- NbV2Ru (Fm-3m): DFT (r2SCAN) density of states at the Fermi level 0.50 per eV per atom
- Sc2W4Zn3C3 (C2/c, monoclinic): DFT (r2SCAN) density of states at the Fermi level 0.42 per eV per atom
- Sr2IrAuN (P4/mmm): DFT (r2SCAN) density of states at the Fermi level 0.36 per eV per atom
- ZrPd6Ag (P4/mmm, tetragonal): DFT (r2SCAN) density of states at the Fermi level 0.62 per eV per atom
- PdAu6In2 (C2/m, monoclinic): DFT (r2SCAN) density of states at the Fermi level 0.28 per eV per atom
- Hf2Ir3Al9 (Cmcm): DFT (r2SCAN) density of states at the Fermi level 0.089 per eV per atom
- La6CoRu2 (P21/c, monoclinic): DFT (r2SCAN) density of states at the Fermi level 0.79 per eV per atom
- Ag5Te2Se2 (C2/m, monoclinic): r2SCAN+rVV10 density of states at the Fermi level 0.32 per eV per atom
- Sc2AsS (R-3m): DFT (r2SCAN) density of states at the Fermi level 0.37 per eV per atom
- BaRh2Sn (P63/mmc, hexagonal): DFT (r2SCAN) density of states at the Fermi level 0.64 per eV per atom
- Mg4Pd15Te (P4/mmm, tetragonal): DFT (r2SCAN) density of states at the Fermi level 0.82 per eV per atom
- Ti3VGa2 (Cmmm, orthorhombic): DFT (r2SCAN) density of states at the Fermi level 0.69 per eV per atom
- Cu3AsSe4 (Pmn21, orthorhombic): DFT (r2SCAN) density of states at the Fermi level 0.17 per eV per atom
- MgPdAl (Pbcm): DFT (r2SCAN) density of states at the Fermi level 0.25 per eV per atom
- WRe3Be8 (P3m1, trigonal): DFT (r2SCAN) density of states at the Fermi level 0.24 per eV per atom
- Ti4AlCO2 (P63/mmc, hexagonal): DFT (r2SCAN) density of states at the Fermi level 0.54 per eV per atom
- CaAg2Sn (Pmmn, orthorhombic): DFT (r2SCAN) density of states at the Fermi level 0.22 per eV per atom
- SrRhSn (P4/nmm, tetragonal): r2SCAN+rVV10 density of states at the Fermi level 0.66 per eV per atom
- Mg2Pt3In (Cmmm, orthorhombic): DFT (r2SCAN) density of states at the Fermi level 0.20 per eV per atom
- Hf2Bi (C2/m, monoclinic): DFT (r2SCAN) density of states at the Fermi level 0.39 per eV per atom
- Sr2RhZn3Sn4 (P-4m2): DFT (r2SCAN) density of states at the Fermi level 0.45 per eV per atom
- Ta3Zn4 (I4/mmm, tetragonal): DFT (r2SCAN) density of states at the Fermi level 0.39 per eV per atom
- YCuO3 (P63cm, hexagonal): DFT (r2SCAN) density of states at the Fermi level 0.15 per eV per atom
- LaMgIn2 (P4/mmm, tetragonal): DFT (r2SCAN) density of states at the Fermi level 0.36 per eV per atom
- Ba4Rh3Cu (Pmm2, orthorhombic): DFT (r2SCAN) density of states at the Fermi level 0.57 per eV per atom
- Ni3AgSb8 (R-3, rhombohedral): DFT (r2SCAN) density of states at the Fermi level 0.32 per eV per atom
- SrMg3Ga (P21/m, monoclinic): DFT (r2SCAN) density of states at the Fermi level 0.47 per eV per atom
- HfRhGa4 (Cmcm, orthorhombic): DFT (r2SCAN) density of states at the Fermi level 0.28 per eV per atom
- La4IrAl (F-43m, cubic): DFT (r2SCAN) density of states at the Fermi level 0.98 per eV per atom
- C14 WBe2: DFT (r2SCAN) density of states at the Fermi level 0.31 per eV per atom
- Ti3MoGa (C2/m): DFT (r2SCAN) density of states at the Fermi level 0.73 per eV per atom
- Pt4Cu2In2B (I4/mmm): DFT (r2SCAN) density of states at the Fermi level 0.40 per eV per atom